Simulation summary

formula	space group	measured	theory	result
GeSiZr	Fdd2	-	r2SCAN	density 6.13 g/cm³; energy above competing phases 138 meV/atom; cohesive energy 5.26 eV/atom; states at Fermi level 0.32 per eV per atom
BaMg6Al6Ti2O20	R-3	-	r²SCAN+U	density 4.11 g/cm³; energy above competing phases 64 meV/atom
Nb3WIr2Pt6	Amm2	-	r2SCAN	density 18.04 g/cm³; energy above competing phases 55 meV/atom; cohesive energy 6.92 eV/atom; states at Fermi level 0.53 per eV per atom
CdInGaS4	I-4	CdInGaS4 (trigonal): density = 4.455 g/cm³ (X-ray density)	r²SCAN+rVV10	density 4.16 g/cm³; energy above competing phases 28 meV/atom; cohesive energy 3.56 eV/atom